Simulation summary

| Compound | Space group | Theory | Remark | Electron band mass [mₑ] |
|---|---|---|---|---|
| BiLiSr | I41md | PBEsol | doubtful: the gap is so narrow that the bands may be inverted | 0.07 |
| ordered W0.5Mo0.5Te1.25Se0.75 | Pm | rev-vdW-DF2 | - | 0.82 |